DFT results

Within ωB97X-D3(BJ), gaseous SnEt3 (name: triethyltin) is found to have a Sn Hirshfeld charge of 0.34 e, a Hirshfeld charge q(Et) of each ethyl ligand of -0.11 e, a Hirshfeld spin population on the Sn atom of 0.72 and a Hirshfeld spin population on each ethyl ligand of 0.09.